According to ωB97X-D3(BJ), gaseous FeO(OH)⁻ (quintet, anion of: hydroxooxoiron) has a Fe Hirshfeld charge of 0.11 e, a q_Hirshfeld(terminal O on central Fe) of -0.69 e, a charge on the hydroxy group from Hirshfeld population analysis of -0.43 e, a Fe Hirshfeld spin population of 3.60, a Hirshfeld ρs of the terminal O at the central Fe of 0.31 and a Hirshfeld spin on the coordinated OH group of 0.09.
According to optB88-vdW//r²SCAN+rVV10, (2,4-dimethylpentadienyl)(ethylcyclopentadienyl)ruthenium adsorbed on a full inhibitor layer of butanal (bound by butanal → C4H8O*; 0.9 per nm²) on amorphous Si3N4 with 4.3 NH2 and 4.3 NH per nm² (1.16 nm² cell) (remark: not checked against measurements; crowded by its periodic images; one patch of a glass that a learned potential made; the slab has a lower form) has an energy change on adsorption of the intact molecule (negative if bound) of -1.29 eV.
At the transition-state theory on r²SCAN+rVV10 level, one NO molecule in amorphous Si:H at 10 at.% H concentration (cell composition H12Si108) (remark: not checked against measurements; a learned potential made the glass; the search can miss sites where the gas takes an electron or reacts; for the intact gas, which may also react with the glass; may be too low, as a cell with no path isn't counted; uncertain by an order of magnitude or more; a real film may be far more permeable; in some cells the gas reacts beyond the saddle) shows a log10 of the permeability in mol/(m s Pa) (dilute gas, 25 °C, median from one cell) of -36.5, a log10 of the permeability in mol/(m s Pa) (dilute gas, 200 °C, median from one cell) of -28.7 and a log10 of the permeability in mol/(m s Pa) (dilute gas, 400 °C, median from one cell) of -24.7.
According to DD-r²SCAN, the point defect S_{C} in 4H-SiC (P6_3mc) (C_h site, net magnetic moment 0 μB when the charge is +2 and 1 μB when it is +1) has a (2+/+) CTL above the VBM of 2.68 eV and a (2+/+) CTL below the CBM of 0.82 eV.
According to scalar-relativistic CCSD(T), an isolated pair of neutral P and Cr atoms (lowest electronic state found, relative to the separate atoms) (remark: not checked against measurements) has a V(r = 1.2 Å) of 25.44 eV, a V(r = 1.3 Å) of 16.07 eV, a V(r = 1.4 Å) of 9.549 eV, a V(r = 1.5 Å) of 5.105 eV, a V(r = 1.6 Å) of 2.317 eV and a V(r = 1.8 Å) of -0.792 eV.
According to HISS + transition-state theory with a kT/h prefactor, a Si dangling bond (backed by three Si) near the interface of HfO2 on Si(001) (0.6 Å into the Si from interface 1, the upper (001) face of Si against HfO2, total charge +1, reaction: among the atoms of Si-H + H on an anion, a step that breaks Si-H and O-H and forms Si-H and O-H) (remark: one path at one site in one model; a more direct path may be much lower; the reactants have a lower arrangement; the same calculation in HSE06 missed its lab check) has a base-10 logarithm of the zero-point-corrected forward rate in s⁻¹ at 125 °C of -4.7 and a base-10 logarithm of the zero-point-corrected forward rate in s⁻¹ at 400 °C of 2.8.
At the optB88-vdW//rev-vdW-DF2 level, Pt(PF3)4 adsorbed on Si-terminated PtSi(011) (axes b < a < c) (remark: the same calculation in rev-vdW-DF2 missed its lab check on binding energies) shows a harmonic Gibbs free energy of adsorption at 10 Pa and 200 °C of 0.62 eV, a harmonic Gibbs free energy of adsorption at 10 Pa and 300 °C of 0.88 eV and a harmonic Gibbs free energy of adsorption at 10 Pa and 400 °C of 1.15 eV.
At the LAK level, BaTaSe3 (P63/mmc) (r2SCAN structure) (remark: without dispersion, so weakly bound layers or chains may lie too far apart) shows a mean Fermi velocity vF of 5.55 ×10⁵ m/s.
At the DLPNO-CCSD(T)/CBS//B3LYP-D4 plus ωB97M-V/SMD solvation with no outer waters level, the reaction of [Pb(H2O)6]²⁺ with CH2N5⁻ in water to give [Pb(CH2N5)(H2O)4]⁺ and 2 H2O (ligand, in any protonation state: 5-aminotetrazolate) (remark: the same calculation in ωB97M-V/SMD missed its lab check; the method's mean absolute error on like measurements is 9.5 log units) shows a log K for binding at 25 °C of 5.4.
At the r²SCAN+rVV10 level, the band of the antisymmetric Hf-Cl stretch of Cl bonded to Hf (2 modes per cell) at the reacting site after the step HfCl4 → HfCl3* + Cl* on bare (111)-oriented Cu (0.9 nm² supercell) (remark: not checked against measurements; the product may have lower forms) shows an IR intensity per cell with the field normal to the surface of 0.3 km/mol.
At the optB88-vdW//rev-vdW-DF2 level, a (213)-oriented surface of Al3Ti (I4/mmm) (outer planes as cut: Al/Al/Al/Ti at depths of 0.0/0.4/0.7/1.1 Å, axes: 3.8 × 3.8 × 8.6 Å) (remark: not checked against measurements) shows a specific surface energy (at mid-range chemical potentials) of 1.63 J/m².
According to r²SCAN+rVV10, the band of the bend of SiH bonded to Ge and two Si (2 modes per cell) at the reacting site after the step Si2H6(g) → Si2H5* + H* (at the two atoms of one dimer (bare Si and bare Ge)) on otherwise H-terminated Si(001)-2×1 (2.4 nm² supercell) (remark: not checked against measurements; this method's intensities are noisy on Si and Ge, and weak ones by twofold or more; the product may have lower forms) has an IR intensity per cell with the field normal to the surface of 0.5 km/mol.